First-principles data

the reaction Rh(C2H4)2* → Rh(C2H4)* + C2H4* on Al/Rh-terminated RhAl(110) precovered with 4.0 Al(CH3) per nm², 1.01 nm² cell by rev-vdW-DF2 → Rh-C distance in the transition state (breaking bond) 3.18 Å, magnitude of the transition state's imaginary frequency (rigid slab) 47 cm-1, net Bader charge on the adsorbate in the transition state -1.29 e, zero-point correction to the forward barrier -0.06 eV
reaction Rh(CH2CHCHCH2)(Cp)* → Rh(Cp)* + CH2CHCHCH2* on Rh(100) by rev-vdW-DF2 (remark: it probably has a faster way to split) → Rh-C distance in the transition state (breaking bond) 3.08 Å, magnitude of the transition state's imaginary frequency (rigid slab) 92 cm-1, net Bader charge on the adsorbate in the transition state -0.38 e, zero-point correction to the forward barrier -0.01 eV